Calculated properties

When a two-dimensional structure of NbReS<sub>2</sub>Te<sub>2</sub> (under an in-plane biaxial strain of +1.2%) is calculated with GGA-PBE, the energy relative to the unstrained cell is 3.556 meV/atom and the mean in-plane stress, positive in tension is 1.403 N/m.
When rhombohedral AlClInP [R3m] (in the unit cell of AuAlPCl) is calculated with vdW-DF-cx, the density of states within about 0.2 eV of the Fermi level is 0.136 states/eV per atom.
When tetragonal NbRu<sub>2</sub>Ta [P4mm] (+1.5% (110) biaxial strain) is calculated with GGA-PBEsol, the calculated band gap is 0.0 eV.
When trigonal Al<sub>2</sub>As<sub>3</sub>Ga [P3m1] is calculated with GLLB-SC, the calculated band gap is 1.9 eV.